Calculations on ordered Ga₀.₈Al₀.₂Sb (Imm2) with DFT-PBEsol yield a shear modulus (Hill average) of 30.78 GPa, a Young's modulus (Hill average) of 77.23 GPa, a Poisson's ratio (Hill average) of 0.255, a Vickers hardness (empirical estimate) of 4.648 GPa and a longitudinal speed of sound in a polycrystal of 4.204 km/s.
With PET-OMat-S+D3(BJ) (machine-learned potential), we obtain for SnGe₂N₄ (P2₁/m) a shear modulus (Hill average) of 61.08 GPa, a Young's modulus (Hill average) of 161.9 GPa, a highest zone-centre vibration of the computed cell of 871.6 cm⁻¹, an energy of mixing from Sn3N4 and Ge3N4 in the P63/m structure of 32.94 meV/atom, a Poisson's ratio (Hill average) of 0.325 and a Vickers hardness (empirical estimate) of 9.224 GPa.
Calculations on ZrGeO4 (P21/c) with MACE-MPA-0 (machine-learned potential) yield a shear modulus (Hill average) of 103.2 GPa, a Young's modulus (Hill average) of 265.8 GPa, a highest zone-centre vibration of the computed cell of 739.8 cm⁻¹, a Poisson's ratio (Hill average) of 0.287, a longitudinal speed of sound in a polycrystal of 7.603 km/s and a transverse speed of sound in a polycrystal of 4.155 km/s.
Calculations on strontium lanthanum ruthenium oxide (Sr₂LaRuO₆) (R3̄) with MACE-MPA-0 (machine-learned potential) yield a shear modulus (Hill average) of 35.24 GPa, a Young's modulus (Hill average) of 95.92 GPa, an elastic constant C11 of 197.9 GPa, an elastic constant C12 of 97.97 GPa, an elastic constant C13 of 73.99 GPa and an elastic constant C33 of 160.0 GPa.
With MACE-MPA-0 (machine-learned potential), we obtain for InGaAl2O6 (R3) a shear modulus (Hill average) of 98.40 GPa, a Young's modulus (Hill average) of 252.1 GPa, an elastic constant C11 of 364.6 GPa, an elastic constant C12 of 155.0 GPa, an elastic constant C13 of 102.9 GPa and an elastic constant C33 of 297.5 GPa.
Calculations on Cs3TlPb4Br12 (Pm) with PET-OMAD-S (machine-learned potential) yield a shear modulus (Hill average) of 6.54 GPa, a Young's modulus (Hill average) of 17.17 GPa, a highest zone-centre vibration of the computed cell of 143.3 cm⁻¹, a Poisson's ratio (Hill average) of 0.312, a longitudinal speed of sound in a polycrystal of 2.072 km/s and a transverse speed of sound in a polycrystal of 1.083 km/s.
Calculations on Y₃LuO₃S₃ (Pm) with MACE-MPA-0 (machine-learned potential) yield a shear modulus (Hill average) of 23.59 GPa, a Young's modulus (Hill average) of 62.59 GPa, a highest zone-centre vibration of the computed cell of 501.5 cm⁻¹, an energy of mixing from Y4O3S3 and Lu4O3S3 in the Pm structure of 2.333 meV/atom, a Poisson's ratio (Hill average) of 0.327 and a longitudinal speed of sound in a polycrystal of 4.284 km/s.
Calculations on ordered CdSe₀.₃₇₅S₀.₁₂₅Te₀.₅ (P3m1) with Stillinger-Weber (force field) yield a shear modulus (Hill average) of 24.80 GPa, a Young's modulus (Hill average) of 63.43 GPa, an elastic constant C11 of 81.13 GPa, an elastic constant C12 of 32.13 GPa, an elastic constant C13 of 28.99 GPa and an elastic constant C33 of 88.08 GPa.
With PET-MAD-S 1.6 (machine-learned potential), we obtain for ordered SnSe₁.₇₅S₀.₂₅ (P1) a shear modulus (Hill average) of 11.03 GPa, a Young's modulus (Hill average) of 26.90 GPa, a highest zone-centre vibration of the computed cell of 335.2 cm⁻¹, an energy of mixing from SnS2 and SnSe2 in the I-42d structure of 0.894 meV/atom, a Poisson's ratio (Hill average) of 0.219 and a longitudinal speed of sound in a polycrystal of 2.553 km/s.
Calculations on TaSiC₂ (P6₃mc) with PET-OMat-S (machine-learned potential) yield a shear modulus (Hill average) of 88.37 GPa, a Young's modulus (Hill average) of 229.8 GPa, an elastic constant C11 of 343.3 GPa, an elastic constant C12 of 109.6 GPa, an elastic constant C13 of 113.3 GPa and an elastic constant C33 of 367.4 GPa.
Calculations on Ba4TiSn3O12 (Im-3m) with MACE-MPA-0 (machine-learned potential) yield a shear modulus (Hill average) of 86.70 GPa, a Young's modulus (Hill average) of 215.3 GPa, a highest zone-centre vibration of the computed cell of 689.5 cm⁻¹, an energy of mixing from BaTiO3 and BaSnO3 in the R3m structure of 7.364 meV/atom, a Poisson's ratio (Hill average) of 0.242 and a longitudinal speed of sound in a polycrystal of 6.173 km/s.
With MACE-MPA-0 (machine-learned potential), we obtain for DyLaRu₆BC₃ (P6̄m2) a shear modulus (Hill average) of 91.43 GPa, a Young's modulus (Hill average) of 242.7 GPa and a highest zone-centre vibration of the computed cell of 609.5 cm⁻¹.
With MACE-MPA-0 (machine-learned potential), we obtain for TiNbGe4 (F222) a shear modulus (Hill average) of 103.3 GPa, a Young's modulus (Hill average) of 253.9 GPa, a Poisson's ratio (Hill average) of 0.229, a longitudinal speed of sound in a polycrystal of 6.326 km/s, a transverse speed of sound in a polycrystal of 3.750 km/s and an elastic Debye temperature of 488.2 K.
Calculations on ordered HfGe₀.₅Si₀.₅O₄ (I4̄) with DFT-PBE yield a shear modulus (Hill average) of 92.95 GPa, a Young's modulus (Hill average) of 244.4 GPa, an elastic constant C11 of 403.8 GPa, an elastic constant C12 of 180.8 GPa, an elastic constant C13 of 135.1 GPa and an elastic constant C33 of 301.5 GPa.
With DFT-PBE, we obtain for ordered CdSe₀.₂₅S₀.₇₅ (P4̄3m) a shear modulus (Hill average) of 16.42 GPa, a Young's modulus (Hill average) of 44.62 GPa, an energy of mixing from CdSe and CdS in the F-43m structure of 4.562 meV/atom, a Poisson's ratio (Hill average) of 0.358, a longitudinal speed of sound in a polycrystal of 3.945 km/s and a transverse speed of sound in a polycrystal of 1.853 km/s.
With DFT (LDA), we obtain for KNa3Se2 (P-4m2) a shear modulus (Hill average) of 10.77 GPa, a Young's modulus (Hill average) of 28.41 GPa and an energy of mixing from K2Se and Na2Se in the Fm-3m structure of 33.70 meV/atom.